| Compound | Space group | Method | Mean bond length at the Nb site for 4-fold coordination [angstrom] | Mean bond length at the V site for 4-fold coordination [angstrom] |
|---|---|---|---|---|
| Lu2NbO8V | C2, No. 5 | DFT (PBEsol) | 1.870 | 1.735 |